First-principles data

We ran PBE on Al2 As1 P1 (space group Cm, No. 8) and found that its calculated widest gap near the Fermi level is 1.465 eV and its calculated gap between filled and empty levels is 1.465 eV.